Calculated properties

YMg2Au2Ga2 (No. 166)
functional: r2SCAN
EFG tensor eigenvalue V_zz for Au: 11.6 ×10²¹ V/m²
quadrupole asymmetry parameter for gold: 0.00
Au quadrupolar coupling constant C_Q (absolute value): 154 MHz
maximum gold nuclear quadrupole resonance (NQR) frequency: 76.9 MHz

Ba6SrZr(BO3)6 (R-3), Sr vacancy
functional: r²SCAN with HSE06 band edges
remark: further charges may be stable
no. of unpaired e⁻ (charge 0): 0.00
no. of unpaired e⁻ (charge -1): 1
no. of unpaired e⁻ (charge -2): 0.00

Cr3NbS8 (R-3m)
functional: r²SCAN+SOC
m_L(Cr) with spins along the c direction: -0.018 Bohr magnetons
orbital moment per Cr atom (M ∥ a): -0.021 Bohr magnetons

Fe4Rh5In (No. 123)
functional: r²SCAN+SOC
magnetocrystalline anisotropy K: -0.75 MJ/m³
anisotropy energy E_ani: -0.17 meV per magnetic atom

Rb8Br4Cl3 (No. 12)
functional: r²SCAN+rVV10 shifted to the HSE06 gap
long-wavelength refractive index: 1.81
clamped-ion dielectric permittivity ε(∞): 3.26
n at 589 nm: 1.39
static electronic birefringence: 0.052
optical anisotropy Δn (589 nm): 0.249
photon energy hν at the 1 per micron onset of direct absorption: 0.89 eV

Co2IrSi (No. 216), Ir-193 Moessbauer spectrometry
functional: r2SCAN
QS(Ir): 0.01 mm/s
EFG tensor eigenvalue V_zz for Ir: 0.049 ×10²¹ V/m²
quadrupole asymmetry parameter for iridium: 0.00

Rb3BiF7 (No. 8)
functional: HSE06
largest magnitude of the magnetisation integrated over one Bi-centred atomic sphere: 0.16 Bohr magnetons
largest magnitude of the magnetisation integrated over one F-centred atomic sphere: 0.11 Bohr magnetons

PtSi(100) on SiC(111)B (F-43m)
functional: r²SCAN+rVV10
remark: this method failed a lab check: work of separation
work of interfacial separation: 2.95 J m-2

Nb2IrPd (No. 123)
functional: r2SCAN
Ir quadrupolar coupling constant C_Q (absolute value): 75.9 MHz
maximum iridium nuclear quadrupole resonance (NQR) frequency: 37.9 MHz

Ca2GeO4(100) covered by Bi2O2Se(112)
functional: r²SCAN+rVV10 with HSE06 band edges
conduction band lineup (Bi2O2Se measured from Ca2GeO4): -2.62 eV

Zr3RhIr2Ga3 (No. 189)
functional: r2SCAN
EFG tensor eigenvalue V_zz for Ir: 41.1 ×10²¹ V/m²
quadrupole asymmetry parameter for iridium: 0.00
Ir quadrupolar coupling constant C_Q (absolute value): 810 MHz
maximum iridium nuclear quadrupole resonance (NQR) frequency: 405 MHz

IrAg2Zn8 (No. 71), Ir-193 Moessbauer spectrometry
functional: r2SCAN
QS(Ir): -0.95 mm/s
EFG tensor eigenvalue V_zz for Ir: -5.98 ×10²¹ V/m²
quadrupole asymmetry parameter for iridium: 0.43

Y2Co7 (No. 166)
functional: r2SCAN
resistivity–mean free path product along the worst axis: 18.7 ×10⁻¹⁶ Ω m²
transport spin polarisation: 51 %

Ba3Sr2Sb3 (No. 193)
functional: r²SCAN+rVV10
magnetic moment per atom: 0.00 Bohr magnetons per atom

Sr3Ga3SbSi2O14 (No. 150), antimony-site germanium, optimal growth conditions for forming the defect
functional: r²SCAN with HSE06 band edges
remark: further charges may be stable
E_form (E_F at midgap): 0.04 eV

TiSn7O16 (Immm), interstitial Ti, in the growth that favours it most
functional: r²SCAN with HSE06 band edges
E_form (E_F at midgap): -0.10 eV

Cs2OsO2F4 (No. 139), Os-189 Moessbauer spectrometry
functional: r2SCAN
Os Mössbauer isomer shift with respect to the ¹⁸⁹Ir source: -0.26 mm/s
osmium nuclear quadrupole coupling e²Qq: -33.47 mm/s
EFG tensor eigenvalue V_zz for Os: -47.0 ×10²¹ V/m²
quadrupole asymmetry parameter for osmium: 0.00

Cu3PSe3S (No. 8), copper-site chromium, 4b site (0.02, 0.26, 0.53)
functional: DD-RSH-CAM
trap level E_t − E_v (+/0): 0.94 eV
trap depth E_c − E_t (+/0): 0.36 eV

YAuZn (P63/mmc)
functional: r2SCAN
EFG tensor eigenvalue V_zz for Au: 43.3 ×10²¹ V/m²
quadrupole asymmetry parameter for gold: 0.00
Au quadrupolar coupling constant C_Q (absolute value): 573 MHz
maximum gold nuclear quadrupole resonance (NQR) frequency: 286 MHz

Li2NbO3 (No. 2)
functional: r2SCAN
elastic stiffness constant C45: 10.2 GPa
elastic stiffness constant C46: -25.8 GPa
elastic stiffness constant C56: 14.6 GPa

Rh3Pt7 (No. 12)
functional: r²SCAN+SOC
magnetocrystalline anisotropy K: 1.31 MJ/m³
anisotropy energy E_ani: 0.41 meV per magnetic atom
magnetocrystalline anisotropy field μ₀H_A: 7.6 T
magnetic hardness parameter: 2.96
theoretical maximum energy product: 37 kJ/m³

CrFe4Co (No. 123)
functional: r²SCAN+SOC
m_L(Cr) with spins along the c direction: -0.003 Bohr magnetons
orbital moment per Cr atom (M ∥ a): -0.008 Bohr magnetons

amorphous Zr0.64Ti0.17Al0.12W0.07
functional: r2SCAN
remark: a learned potential made the glass
elastic modulus (E): 69.273 GPa

CsCr4VSe8 (No. 2)
functional: r2SCAN
average Bader volume of Cs: 34.4 Å3
average Bader volume of Cr: 10.9 Å3
average Bader volume of V: 10.5 Å3
average Bader volume of Se: 28.3 Å3

Y2CoIrAl (No. 44)
functional: r²SCAN+SOC
m_L(Ir) with spins along the c direction: 0.018 Bohr magnetons
m_L(Al) with spins along the c direction: -0.007 Bohr magnetons

Cu2Ag2AuZn2 (No. 12), Au-197 Moessbauer spectrometry
functional: r2SCAN
QS(Au): 1.00 mm/s
EFG tensor eigenvalue V_zz for Au: 8.45 ×10²¹ V/m²
quadrupole asymmetry parameter for gold: 0.84

BiOBr/Bi2Te3 van der Waals heterostructure
functional: r²SCAN+rVV10 with HSE06 band edges
conduction band lineup (BiOBr measured from Bi2Te3): 0.217 eV

PbFI/Bi2Te3 van der Waals heterostructure
functional: r²SCAN+rVV10 with HSE06 band edges
conduction band lineup (PbFI measured from Bi2Te3): 0.908 eV

In0.4375Al0.5625As0.0625P0.9375/GaAs heterojunction (substrate: GaAs(110))
functional: HSE06+SOC
conduction band lineup (GaAs measured from In0.4375Al0.5625As0.0625P0.9375): -0.160 eV

CuAu2F8 (No. 14)
functional: r²SCAN+U
EFG tensor eigenvalue V_zz for Au: -28.2 ×10²¹ V/m²
quadrupole asymmetry parameter for gold: 0.12

USb2O6 (No. 12)
functional: GW (G0W0 from r²SCAN)
computed bandgap energy: 2.93 eV

Ti3Mn2Rh (No. 123)
functional: r2SCAN
energy width of the spin-wave spectrum: 410 meV